Computed values

When a pair of scandium atoms replacing aluminum at the 180-degree domain wall on (101̄0) in wurtzite AlN (m-plane IDB*, defect in the 0 charge state at (0.333, 0.667, 0) + (-0.333, 0.333, 0.5), nonpolar parent setting, areal density 1/(93 Å²)) is calculated with r2SCAN+rVV10, the smallest Sc bond length, most stable domain-wall configuration is 2.02 angstrom, the Bader charge on Sc at the lowest-energy domain-wall site is 1.88 e, the minimum Sc bond length in the lower-energy domain is 2.03 angstrom and the AIM charge of Sc (Bader partitioning) in the domain of lowest energy is 1.88 e.

When a co-substituted B/Sc pair on two Al sites at the 180° ferroelectric domain wall parallel to (101̄0) in wurtzite AlN (m-plane IDB*, defect in the 0 charge state at (0.333, 0.667, 0) + (-0.333, 0.333, -0.5), nonpolar parent setting, areal density 1/(93 Å²)) is calculated with r2SCAN+rVV10, the minimum Sc bond length in the lower-energy domain is 2.03 angstrom and the AIM charge of Sc (Bader partitioning) in the domain of lowest energy is 1.88 e.

When Sc-for-Hf substitution at the (010)-plane 180° ferroelectric domain wall in o-phase (Pca2_1) HfO₂ (defect at (0, 0, 0) of the nonpolar prototype cell, charge state -1, one per 53 Å² of a wall that preserves the tetragonal pattern and polar-layer registry) is calculated with r2SCAN+rVV10, the smallest Sc bond length, most stable domain-wall configuration is 2.05 angstrom, the Bader charge on Sc at the lowest-energy domain-wall site is 2.13 e, the minimum Sc bond length in the lower-energy domain is 2.05 angstrom and the AIM charge of Sc (Bader partitioning) in the domain of lowest energy is 2.13 e.

We ran r2SCAN+rVV10 on Sc in place of Ga paired with O in place of N at the 180° domain wall on (21-30) in wurtzite GaN (an IDB* with a kink every 2½ cells, whose step moves those kinks, charge +1, defect at (0.333, 0.667, 0) and (0.333, 0.667, -0.5) of the non-polar parent's cell, one defect per 87 Å² of wall) and found that its smallest Sc bond length, most stable domain-wall configuration is 2.00 angstrom, its Bader charge on Sc at the lowest-energy domain-wall site is 1.92 e, its smallest O bond length, most stable domain-wall configuration is 1.97 angstrom, its Bader charge on O at the lowest-energy domain-wall site is -1.37 e, its minimum Sc bond length in the lower-energy domain is 2.03 angstrom and its AIM charge of Sc (Bader partitioning) in the domain of lowest energy is 1.92 e.